initially bare TiN(100), then modified (N replaced by 3 Cl: 1.4 per nm²), recoil ejection of Cl from the surface, kick along the outward normal to the Cl atom, which has 1 Cl-Ti bond to the surface and is outermost, 0.71 nm² cell at 0 K, one trajectory after a recoil of 4.37 eV
functional: r²SCAN molecular dynamics
remark: the fragment may still share charge with the slab where its flight was stopped
mag. moment on the Cl (atomic spheres, 10.64 fs): 0.00 Bohr magnetons
mag. moment on the Cl (atomic spheres, 23.6 fs): 0.00 Bohr magnetons
mag. moment on the Cl (atomic spheres, 39.05 fs): 0.00 Bohr magnetons
mag. moment on the Cl (atomic spheres, 55.89 fs): 0.00 Bohr magnetons
mag. moment on the Cl (atomic spheres, 72.73 fs): 0.00 Bohr magnetons

surface formed when 6.8 Cl atoms per nm² are added to clean Si(100) with p(2×2) dimer buckling, recoil ejection of Cl from the surface, kick along the outward normal to the Cl atom, which has 1 Cl-Si bond to the surface and is outermost, 1.18 nm² cell at 0 K, one trajectory after a recoil of 5.109 eV
functional: r²SCAN molecular dynamics
mag. moment on the Cl (atomic spheres, 10.13 fs): 0.00 Bohr magnetons
mag. moment on the Cl (atomic spheres, 22.52 fs): 0.00 Bohr magnetons
mag. moment on the Cl (atomic spheres, 38.03 fs): 0.00 Bohr magnetons
mag. moment on the Cl (atomic spheres, 58.63 fs): 0.41 Bohr magnetons
mag. moment on the Cl (atomic spheres, 82.47 fs): 0.50 Bohr magnetons

Cl-modified W(110) (3.5 Cl nm⁻² added to the bare surface), recoil ejection of Cl from the surface, kick along the outward normal to the Cl atom, which has 3 Cl-W bonds to the surface and is outermost, 0.85 nm² cell at 0 K, one trajectory after a recoil of 4.479 eV
functional: r²SCAN molecular dynamics
mag. moment on the Cl (atomic spheres, 10.5 fs): 0.00 Bohr magnetons
mag. moment on the Cl (atomic spheres, 23.09 fs): 0.00 Bohr magnetons
mag. moment on the Cl (atomic spheres, 38.09 fs): 0.00 Bohr magnetons
mag. moment on the Cl (atomic spheres, 53.08 fs): 0.00 Bohr magnetons
mag. moment on the Cl (atomic spheres, 74.73 fs): 0.00 Bohr magnetons
mag. moment on the Cl (atomic spheres, 100.21 fs): 0.34 Bohr magnetons

Si0.5Ge0.5(100)-(2×1):H surface (initially one H per dimer atom) with HCl added at a coverage of 1.6 nm⁻², recoil ejection of Cl from the surface, kick along the outward normal to the Cl atom, which has 1 Cl-Si bond to the surface and is outermost, 1.22 nm² cell at 0 K, one trajectory after a recoil of 4.934 eV
functional: r²SCAN molecular dynamics
mag. moment on the Cl (atomic spheres, 10.24 fs): 0.00 Bohr magnetons
mag. moment on the Cl (atomic spheres, 22.65 fs): 0.00 Bohr magnetons
mag. moment on the Cl (atomic spheres, 38.05 fs): 0.00 Bohr magnetons
mag. moment on the Cl (atomic spheres, 55.65 fs): 0.33 Bohr magnetons
mag. moment on the Cl (atomic spheres, 77.65 fs): 0.43 Bohr magnetons

α-cristobalite SiO2(101) with 4.9 single silanols per nm², then modified (added HCl: 0.6 per nm²), recoil ejection of Cl from the surface, kick along the outward normal to the Cl atom, which has 1 Cl-Si bond to the surface and lies 1.59 Å below the highest atom, 1.63 nm² cell at 0 K, one trajectory after a recoil of 6.793 eV
functional: r²SCAN molecular dynamics
mag. moment on the Cl (atomic spheres, 101.79 fs): 0.44 Bohr magnetons

amorphous HfO2 with 6.7 OH per nm², then modified (OH replaced by Cl: 0.8 per nm²), recoil ejection of Cl from the surface, kick along the outward normal to the Cl atom, which has 1 Cl-Hf bond to the surface and is outermost, 1.19 nm² cell at 0 K, one trajectory after a recoil of 6.414 eV
functional: r²SCAN molecular dynamics
remark: the fragment may still share charge with the slab where its flight was stopped; a learned potential made the glass
mag. moment on the Cl (atomic spheres, 8.8 fs): 0.00 Bohr magnetons
mag. moment on the Cl (atomic spheres, 17.8 fs): 0.00 Bohr magnetons
mag. moment on the Cl (atomic spheres, 28.3 fs): 0.00 Bohr magnetons
mag. moment on the Cl (atomic spheres, 38.8 fs): 0.00 Bohr magnetons
mag. moment on the Cl (atomic spheres, 50.8 fs): 0.00 Bohr magnetons

Cl-modified Cu(111) (4.6 Cl nm⁻² added to the bare surface), recoil ejection of Cl from the surface, kick along the outward normal to the Cl atom, which has 3 Cl-Cu bonds to the surface and is outermost, 0.66 nm² cell at 0 K, one trajectory after a recoil of 3.74 eV
functional: r²SCAN molecular dynamics
mag. moment on the Cl (atomic spheres, 13.36 fs): 0.00 Bohr magnetons
mag. moment on the Cl (atomic spheres, 25.07 fs): 0.00 Bohr magnetons
mag. moment on the Cl (atomic spheres, 42.01 fs): 0.00 Bohr magnetons
mag. moment on the Cl (atomic spheres, 63.47 fs): 0.00 Bohr magnetons
mag. moment on the Cl (atomic spheres, 85.17 fs): 0.00 Bohr magnetons

β-Si3N4(0001) with 6.0 NH2 and 6.0 NH per nm², then modified (NH2 replaced by Cl: 0.7 per nm²), recoil ejection of Cl from the surface, kick along the outward normal to the Cl atom, which has 1 Cl-Si bond to the surface and lies 0.48 Å below the highest atom, 1.50 nm² cell at 0 K, one trajectory after a recoil of 6.45 eV
functional: r²SCAN molecular dynamics
remark: the fragment may still share charge with the slab where its flight was stopped
mag. moment on the Cl (atomic spheres, 8.8 fs): 0.00 Bohr magnetons
mag. moment on the Cl (atomic spheres, 19.3 fs): 0.00 Bohr magnetons
mag. moment on the Cl (atomic spheres, 29.8 fs): 0.00 Bohr magnetons
mag. moment on the Cl (atomic spheres, 40.3 fs): 0.00 Bohr magnetons
mag. moment on the Cl (atomic spheres, 52.3 fs): 0.00 Bohr magnetons